DFT results

Within r2SCAN, LaPdHg (space group P6̄2m) is found to have a cell length a of 7.821 Å, a c-axis lattice parameter of 4.042 Å, a D_calc of 10.38 g/cc, an avg. NN distance rNN of 2.968 Å and a shortest interatomic distance d_min of 2.861 Å.

A C-on-N substitution (next to 4 Al) in ordered Sc₀.₂₅Al₀.₇₅N (space group Amm2) (1 in 32) was studied in PBEsol, where its M_tot per cell equals 1 μ_B and its largest atomic spin magnetic moment equals 0.399 μ_B.

The (100) surface of Hf7Zr3 (space group Immm) (9.6 Å film) was studied in PBEsol, where its electronic density of states near the Fermi level (within about 0.2 eV) equals 1.196 states/eV per atom.

Within BLYP, a neutral Pd-site vacancy (next to 2 Al and 10 Pd) in Pd₇Al (space group Fm3̄m) (32-atom cell) is found to have an electronic density of states near the Fermi level (within about 0.4 eV) of 1.117 states/eV per atom.

A N-on-O substitution in ruthenium oxide (space group Pa3̄) (1 in 32) was studied in AM05, where its electronic density of states near the Fermi level (within about 0.4 eV) equals 0.583 states/eV per atom.

A sheet of MgSn3O4 (space group C2/m) (2 layers) was studied in rVV10, where its hole conductivity effective mass (directional harmonic mean) equals 1.571 m_0.

A thin (110)-oriented layer of K₂NiO₂ (about 11 Å thick, with Co for the outermost Ni) was studied in r2SCAN, where its magnetization M equals 0.50 Bohr magnetons per atom.

Within PBEsol, the (110) surface of Mg3ZrAu2 (space group Pmc21) (4.0 Å film) is found to have a specific surface energy of 1.24 J/m^2.